Simulation summary

formula  system  theory  remark  result
(101) surface of α-cristobalite SiO2 with a single-silanol density of 4.9 nm⁻²  C atom (in C5H5FeO3; bonded to H, O and 2 C; one of 2 alike) of the adsorbed product of the step O-Fe(C5H5)* + O3 → O-Fe(C5H5O3)* (earlier: FeCp2 binds at O-H and loses Cp as CpH), adsorbed at a surface density of 0.61 × 10¹⁴ per cm²  PBEsol ΔSCF on r²SCAN+rVV10 geometries  its lab check passed, but had no case like this; the product may have lower forms; less sure, as electrons probably drifted into a level that the hole pulls down  C 1s BE (vs. E_vac of the adsorbate-free surface, one-point calibration to experiment) 292.05 eV
bare β-Si3N4(0001)  C atom (bonded to 3 H and C; 2.0 Å above the adsorbate-free surface's top heavy atom; one of 7 alike) of intact adsorbed Ti(OiPr)4, coverage 0.67 per nm²  r²SCAN ΔSCF on r²SCAN+rVV10 geometries  its lab check passed, but had no case like this; the surface is metastable, as it has a lower form  C 1s BE (vs. E_vac of the adsorbate-free surface, one-point calibration to experiment) 290.52 eV
wurtzite ZnO(10-10) fluorinated to 11.9 F/nm²  C atom (bonded to 3 H and C) of intact adsorbed EtOH, adsorbed at a surface density of 0.75 × 10¹⁴ per cm²  HSE06 ΔSCF on r²SCAN+rVV10 geometries  its lab check passed, but had no case like this; the surface is metastable, as it has a lower form  C 1s BE (vs. E_vac of the adsorbate-free surface, one-point calibration to experiment) 290.91 eV
bare MgO(100) surface  C atom (bonded to 2 C and F) of intact adsorbed hexafluorobutadiene, adsorbed at a surface density of 0.71 × 10¹⁴ per cm²  PBEsol ΔSCF on r²SCAN+rVV10 geometries  its lab check passed, but had no case like this; at best metastable, as a reacted form is lower  C 1s BE (vs. E_vac of the adsorbate-free surface, one-point calibration to experiment) 291.51 eV
surface-hydroxylated m-ZrO2(-111) (4.5 OH_br/nm²)  C atom (bonded to 3 H and N; C-N 1.45 Å) of intact adsorbed Zr(NEtMe)4, adsorbed at a surface density of 0.75 × 10¹⁴ per cm²  HSE06 ΔSCF on r²SCAN+rVV10 geometries  its lab check passed, but had no case like this; a bond of the surface opens  C 1s BE (vs. E_vac of the adsorbate-free surface, one-point calibration to experiment) 290.44 eV
clean Ge(100)-p(2×2) with buckled dimers  C atom (in C9H17N2Zr; bonded to 3 H and N; one of 4 alike) of the adsorbed product of the step ZrCp(NMe2)3 → Zr(C5H5)(NMe2)2* + NMe2*, adsorbed at a surface density of 0.78 × 10¹⁴ per cm²  HSE06 ΔSCF on r²SCAN+rVV10 geometries  its lab check passed, but had no case like this; the product may have lower forms  C 1s BE (vs. E_vac of the adsorbate-free surface, one-point calibration to experiment) 290.60 eV
bare a-Al2O3  C atom (in C2H5O; bonded to 3 H and C) of reacted EtOH (split into C2H5O (on Al) and H (on O)), adsorbed at a surface density of 0.90 × 10¹⁴ per cm²  PBEsol ΔSCF on r²SCAN+rVV10 geometries  one small patch, and a learned potential made the glass; other products may be lower  C 1s BE (vs. E_vac of the adsorbate-free surface, one-point calibration to experiment) 289.94 eV
clean, distorted cubic TaN(100) surface  C atom (bonded to 3 H and N; one of 2 alike) of intact adsorbed HNMe2, adsorbed at a surface density of 0.65 × 10¹⁴ per cm²  PBEsol ΔSCF on r²SCAN+rVV10 geometries  its lab check passed, but had no case like this; the thin slab distorts; the surface is metastable, as it has a lower form; the slab is probably too thin, so it may be 0.4 eV off  BE(C 1s) relative to the Fermi edge with single-line experimental calibration 286.75 eV
amorphous HfO2 surface at a coverage of 6.7 F atoms per nm²  C atom (bonded to 3 H and In; C-In 2.14 Å) of intact adsorbed InMe3, adsorbed at a surface density of 0.84 × 10¹⁴ per cm²  r²SCAN ΔSCF on r²SCAN+rVV10 geometries  its lab check passed, but had no case like this; one small patch, and a learned potential made the glass; the surface is metastable, as it has a lower form  C 1s BE (vs. E_vac of the adsorbate-free surface, one-point calibration to experiment) 288.87 eV
pristine Ir(111)  C atom (bonded to H and 2 C, and to Ir of the surface; one of 3 alike) of intact adsorbed HfCp(NMe2)3, adsorbed at a surface density of 0.98 × 10¹⁴ per cm²  RPBE ΔSCF on r²SCAN+rVV10 geometries  its lab check passed, but had no case like this; partly dissociated, with a bond stretched by over 18%  BE(C 1s) relative to the Fermi edge with single-line experimental calibration 283.71 eV
hydroxyl-covered anatase TiO2(001) with a terminal OH density of 4.7 × 10¹⁴ cm⁻²  C atom (bonded to 3 H and C) of intact adsorbed EtOH, adsorbed at a surface density of 0.78 × 10¹⁴ per cm²  r²SCAN ΔSCF on r²SCAN+rVV10 geometries  the real surface's full reconstruction is left out  C 1s BE (vs. E_vac of the adsorbate-free surface, one-point calibration to experiment) 290.48 eV
clean (001)-oriented C54 TiSi2 surface  C atom (bonded to O and Mo, and to Ti of the surface) of intact adsorbed Mo(CO)6, adsorbed at a surface density of 0.64 × 10¹⁴ per cm²  PBEsol ΔSCF on r²SCAN+rVV10 geometries  its lab check passed, but had no case like this; the thin slab distorts; the surface is metastable, as it has a lower form; at best metastable, as a reacted form is lower  BE(C 1s) relative to the Fermi edge with single-line experimental calibration 285.67 eV
pristine Cu(100)  C atom (bonded to 3 H and C) of intact adsorbed EtSH, adsorbed at a surface density of 0.99 × 10¹⁴ per cm²  PBEsol ΔSCF on r²SCAN+rVV10 geometries  its lab check passed, but had no case like this; the hole is probably overscreened in this small cell  BE(C 1s) relative to the Fermi edge with single-line experimental calibration 285.48 eV
Si0.5Ge0.5(100)-(2×1), with one Cl on each dimer atom  C atom (in CH3In; bonded to 3 H and In) of reacted InMe3 (split into CH3ClIn (with Cl from the slab, on Si) and C2H6 (with no bond to the surface)), coverage 0.82 per nm²  PBEsol ΔSCF on r²SCAN+rVV10 geometries  its lab check passed, but had no case like this; one random arrangement of the alloy; other products may be lower  C 1s BE (vs. E_vac of the adsorbate-free surface, one-point calibration to experiment) 288.85 eV
0.25 ML O(hcp)/Ru(0001)-(2×2)  C atom (bonded to 2 H, O and C; one of 3 alike) of intact adsorbed (3-aminopropyl)triethoxysilane, adsorbed at a surface density of 0.57 × 10¹⁴ per cm²  r²SCAN ΔSCF on r²SCAN+rVV10 geometries  its lab check passed, but had no case like this; the hole is probably overscreened in this small cell  BE(C 1s) relative to the Fermi edge with single-line experimental calibration 287.24 eV
Si(100)-(2×1), with one F on each dimer atom  C atom (in C2H5O; bonded to 2 H, O and C) of reacted Si(OEt)4 (split into C6H15FO3Si (with F from the slab, with no bond to the surface) and C2H5O (on Si)), coverage 0.85 per nm²  PBEsol ΔSCF on r²SCAN+rVV10 geometries  its lab check passed, but had no case like this; other products may be lower  C 1s BE (vs. E_vac of the adsorbate-free surface, one-point calibration to experiment) 291.69 eV